Simulation summary

r2SCAN run on orthorhombic AlIr2O6 (Pnnm) finished: B0 = 261 GPa
r2SCAN run on cubic Ba2HgGe (Fm-3m) finished: B0 = 31 GPa